Calculated properties

tetragonal Y$_2$Au$_2$Pb intermetallic (P4$_2$/mnm, no. 136), (100) face, 4.0 Å film
functional: r2SCAN
density of states within about 0.4 eV of the Fermi level: 0.627 states/eV per atom